Calculated properties

Q: What does RPBE-D3//r²SCAN+rVV10 give for Ti(NMe2)4 adsorbed on bare Si0.5Ge0.5(100), with buckled dimers (p(2×2)) (coverage 0.82 per nm², intact) (remark: the same calculation in r2SCAN+rVV10 missed its lab check; partly dissociated, with a bond stretched by over 18%; one random arrangement of the alloy)?
A: The adsorption energy (negative if bound) is -2.47 eV.

Task: estimate the ωB97M-V//ωB97X-D3(BJ) result for an intermediate of the gas-phase reaction Mo(N(CH3)2)4 + cyclo[NHSiH2NHSiH2] → Mo(NHSiH2NHSiH2N(CH3)2)(N(CH3)2)3 (singlet, whose only reacting bonds are the old Mo-N and the old Si-N and the new Si-N, off the path; second reactant: a molecular model of a silazane ring of two Si; surface modeled: silicon nitride) (remark: not checked against measurements; a structure keeps a stray imaginary mode).
Answer: enthalpy at 298 K relative to the separated reactants -43.5 kJ/mol

Task: estimate the CCSD(T) with measured sublimation enthalpies result for the reaction Ni(dmap)2(g) + 2 Al(CH3)3(g) → Ni(s) + 2 Al(dmap)(CH3)2(g) + C2H2(g) + 2 H2(g) (dmap: 1-dimethylamino-2-propoxide).
Answer: reaction enthalpy at 298 K -1.02 eV

Q: What does r²SCAN molecular dynamics give for one impact of a neutral 15 eV Ar atom on (2×1)-O phase on Mo(110), with half a monolayer of O in threefold hollow sites (incident along the normal, aimed at a point 0.1 Å from the highest atom, which is O, on a line that passes 0.10 Å from O 1.1 Å above the top and 1.65 Å from Mo at the top, slab at 0 K, depths below the host's highest atom, negative above it) (remark: one trajectory, not a mean)?
A: The distance from the projectile to its nearest atom (at 1.3 fs) is 3.34 Å, the distance from the projectile to its nearest atom (at 8.9 fs) is 2.69 Å, the distance from the projectile to its nearest atom (at 16.7 fs) is 2.08 Å, the distance from the projectile to its nearest atom (at 25.7 fs) is 1.71 Å, the distance from the projectile to its nearest atom (at 27.9 fs) is 1.73 Å and the distance from the projectile to its nearest atom (at 55.3 fs) is 2.67 Å.

Task: estimate the r²SCAN+rVV10 result for polar Pca2₁ HfO2 containing Lu on 6.25% of cation sites together with compensating O-site vacancies on 1.56% of O sites (clamped to the polar phase's (001) plane at -2% biaxial strain, in its own lowest orientation, one quasi-random Hf30Lu2O63 cell).
Answer: effective coordination number of Lu 6.3, mean bond length of Lu 2.213 Å, effective coordination number of Hf 6.7, mean bond length of Hf 2.127 Å, effective coordination number of O 3.4 and mean bond length of O 2.129 Å

Q: What does LAK on r²SCAN geometries give for P-4m2 Si3Ge with 7.5×10²⁰ Tl atoms/cm³ occupying 2.08% of the Si positions (ordered alloy, periodic array of neutral dopants, site beside 2 Si and 2 Ge, at the undoped r2SCAN lattice, site symmetry mm2, no spin-orbit coupling) (remark: not checked against measurements; another form is close in energy, and other methods may prefer it; the band is ill-defined at some k-points; the mass is rough, as the band is strongly mixed)?
A: The band velocity relative to the undoped band's (corrected for the array's band folding, at the Fermi surface) is 0.94.

Q: What does rev-vdW-DF2 give for substitutional Y on the Mo site next to Se vacancy in freestanding 2H-MoSe2 monolayer (remark: its spin or shape changed in this method; such values missed their lab check)?
A: The transition level above valence band (-1/-2) is 1.48 eV, the transition level below conduction band (-1/-2) is 0.01 eV and the transition level relative to the vacuum level (-1/-2) is -4.05 eV.

Task: estimate the r2SCAN result for an In atom (bonded to 6 O; 2.58 Å from the defect) at an O vacancy with one H 4.4 Å away (charge -1; as H on metal; the missing O was bonded to 2 In and 2 Zn; the metals nearest to the vacant site are In at 1.8 Å, In at 2.0 Å, Zn at 2.2 Å, Zn at 3.2 Å and In at 3.5 Å) in amorphous In-Zn-O with In:Zn = 2:1 (remark: not checked against measurements; a learned potential made the glass; the structure isn't a minimum in HSE06; it may ionize in a larger cell; metals trap two of the electrons, and in HSE06 such forms are almost never as stable as charge +1; without the cell's charged background, about 0.2 eV higher per unit of positive charge; with the core hole its sign may differ).
Answer: initial-state In 1s binding-energy shift (relative to its element's mean in the defect-free film) 0.03 eV and initial-state In 1s binding-energy shift (relative to the same atom without the defect) -0.09 eV